Computed values

Compound & Symmetry & Functional & Result \\
\hline
FeSbS & P21/c & r²SCAN+rVV10 & energy of formation -0.3 eV/atom \\
CaMn(CO3)2 & R-3 & r²SCAN+U & volume 11 Å³/atom \\